Relaxed structures from a DFT study of the reaction SiH3Cl* → SiH2Cl* + H* on Si-terminated C54-TiSi2(111) precovered with 8.8 Br per nm²

They can include metastable forms and reference structures, such as a clean host or a free molecule. Learned potentials proposed many of the starting structures, and made any amorphous part.

A slab (Br12Si48Ti24), relaxed in rev-vdW-DF2 with the first 30 atoms held:
84
Lattice="11.8869 0 0 -3.2621 11.4608 0 0 0 25" pbc="T T F"
Si 0.07 2.651 6
Si 6.014 2.651 6
Si 2.945 6.471 6
Si 8.889 6.471 6
Si -0.123 10.292 6
Si 5.82 10.292 6
Si 3.042 1.896 6.934
Si 8.986 1.896 6.934
Si -0.026 5.716 6.934
Si 5.917 5.716 6.934
Si 2.849 9.536 6.934
Si 8.792 9.536 6.934
Ti 5.072 0.384 7.256
Ti 11.016 0.384 7.256
Ti 2.004 4.204 7.256
Ti 7.947 4.204 7.256
Ti -1.065 8.024 7.256
Ti 4.879 8.024 7.256
Ti -0.968 3.448 8.19
Ti 4.975 3.448 8.19
Ti 1.907 7.269 8.19
Ti 7.85 7.269 8.19
Ti -1.162 11.089 8.19
Ti 4.782 11.089 8.19
Si 1.062 1.936 8.512
Si 7.005 1.936 8.512
Si 3.937 5.757 8.512
Si 9.88 5.757 8.512
Si 0.868 9.577 8.512
Si 6.812 9.577 8.512
Si 3.924 1.235 9.449
Si 6.865 5.032 9.4
Si 0.933 5.058 9.385
Si -2.123 8.821 9.444
Si 3.819 8.888 9.42
Si 9.894 1.214 9.47
Si 2.889 3.521 9.694
Si 8.858 3.512 9.697
Si -0.189 7.294 9.704
Si 5.781 7.264 9.696
Si 8.624 11.089 9.698
Si 2.636 11.162 9.694
Si 0.053 2.724 10.537
Si 5.988 2.721 10.545
Si 3.056 6.65 10.499
Si 5.744 10.328 10.624
Si -0.182 10.3 10.732
Si 8.841 6.466 10.753
Ti 7.693 8.714 10.884
Ti -0.98 4.993 10.991
Ti 4.946 5.004 11.073
Ti 1.832 8.787 11.097
Ti 2.003 1.167 11.195
Ti 7.964 1.209 11.242
Si 1.094 6.555 11.921
Si 3.671 10.34 11.902
Ti 10.814 0.285 11.998
Si 3.988 2.813 11.989
Ti 1.815 4.128 12.039
Ti 7.873 4.178 11.966
Ti -1.23 7.904 12.041
Ti 4.809 8.027 11.974
Si -2.308 10.289 11.976
Ti 4.903 0.407 12.061
Si 10.011 2.794 12.119
Si 6.859 6.492 12.167
Si 3.3 6.097 12.955
Si 0.309 2.255 13.099
Si 6.089 2.68 13.136
Si 7.577 9.535 13.373
Si 8.581 7.377 13.529
Br 2.891 0.634 13.634
Br -0.495 5.683 13.57
Br 8.836 0.46 13.661
Si 1.612 8.927 13.653
Br 8.936 3.792 14.258
Br 5.372 8.646 14.381
Br 2.735 4.215 14.544
Br -0.645 8.966 14.476
Br 2.454 10.942 14.619
Br 0.136 1.736 15.341
Br 5.9 2.775 15.442
Br 2.232 7.578 15.456
Br 8.469 6.94 15.789
